Compound; System; Functional; Remark; Binding energy of F relative to a free F atom (positive if bound), charge state -1 before and after binding [eV]
F-decorated Ge dangling bond with three Ge back-bonds near the nitrided GeO2/Ge(001) interface; located in Ge, interface 2 at a distance of 0.9 Å; r2SCAN meta-GGA; "one site in one model; the site was built around H, so may be tight; a lower structure may be missing; the defect moves or rebonds away from this site; not checked against measurements"; 2.01